DFT results

compound, space group, system, theory, remark, result
FrYSe₂, R3̄m, "uniaxial strain ∥ [112̄0]: +1.6%, transverse dimensions constant", DFT (r2SCAN), without LO-TO splitting, ω_max(Γ) 198 cm^-1
AlB₂N₃, Imm2, -1.5% uniaxial strain parallel to [010], HSE06+BSE, -, index of refraction at 589 nm (excitons included) 2.161